r²SCAN predicts that neutral Va$_{O}$ (site 4 of 4) in CrMgP$_{2}$O$_{7}$ (C2) (33-atom supercell) has a net spin moment of the cell of 12 μB and a largest spin moment on one atom of 3.359 μB.